{"compound": "Sr3PtGa3", "space_group": "C2/m", "method": "r2SCAN", "slope of ln(magnetic moment) vs. ln(volume)": 0.66, "bulk modulus [GPa]": 40.6}